reaction N2H4* → 2 NH2* on Ru(0001) precovered with 0.6 cymene per nm², 1.59 nm² cell, cymene: p-cymene by RPBE//rev-vdW-DF2 (remark: not checked against measurements) => energy change of the surface reaction, each species adsorbed on its own -1.73 eV
N$_{2}$H$_{4}$* → NH$_{2}$NH* + H* on Mo(110) already carrying 3.6 × 10¹⁴ Br adatoms/cm², surface cell area 1.12 nm² by rev-vdW-DF2 (remark: not checked against measurements) => energy change of the surface reaction, each species adsorbed on its own -1.01 eV